Computed values

## Al4AsP3 in P-43m
PBE results
ω_max(Γ) of the simulation cell: 422.1 cm^-1
mixing energy relative to AlP and AlAs in the F-43m structure: 6.295 meV/atom

## C40 niobium disilicide in P6_222, (0001) facet, slab thickness = 6.6 Å
PBEsol results
specific surface energy: 2.50 J m⁻²

## Zr3C2 in R3m
PBEsol results
remark: doubtful: the average over energy may be far from the value at the Fermi level itself, and can even change the other way
N(E) within ~0.4 eV of E_F: 0.421 states/eV per atom

## Si3C in R3m, (11-20) facet, slab thickness = 9.9 Å
PBEsol results
E_vac − E_F: 4.76 eV

## HfZrO4 (HZO) in Pc
revPBE results
calculated max. energy gap near E_F: 3.936 eV
calculated energy gap between occupied and unoccupied states: 3.936 eV

## TaNbN in P4/nmm, (1 0 0) facet, slab thickness = 6.2 Å
LDA results
E_vac − E_F: 3.41 eV

## CdZnS2 in P3m1, (11-20) facet, slab thickness = 5.9 Å
PBEsol results
specific surface energy: 0.42 J m⁻²

## NaCl-type calcium selenide
HSE06@PBE results
calculated band gap E_g: 3.07 eV
measured: band gap 3.85 eV (NaCl structure, 2 K, indirect, X-Gamma)

## pentlandite FeCo8S8
PBEsol results
E_form: -0.61 eV atom⁻¹

## GaAl4PAs4 in R3m
r2SCAN results
E_form: -0.61 eV atom⁻¹

## GaAlPAs in Pmm2, Al-site Zn, 12.5% Zn-doped
r2SCAN results
unit-cell parameter a: 3.928 Å
unit-cell parameter b: 3.933 Å
unit-cell edge length c: 5.566 Å
doped-site bond distance d_avg, averaged over the 4 nearest neighbours: 2.398 Å
ΔV_atom/V_atom: -0.238 %

## CaCuF4 in I4/mcm, neutral Ca-on-Cu antisite, 24-atom cell, from the pure elements
r2SCAN results
remark: doubtful: it includes the strain energy of another functional's geometry
E_form: -6.45 eV

## ZrTaN2 in C2/m
LDA results
remark: doubtful: it includes the strain energy of another functional's geometry
E_form: -2.03 eV atom⁻¹

## TiO2(B) in C2/m
HSEsol results
calculated min. direct gap: 4.563 eV
measured: TiO2 (anatase, I41/amd): smallest direct gap 3.5 eV

## ReRu in R-3m
PBEsol results
unit-cell parameter a: 2.706 Å
unit-cell edge length c: 13.23 Å

## zinc-blende SnGe, (1 1 0) facet, H-capped slab of thickness 8.8 Å
PBE results
electron affinity: 4.00 eV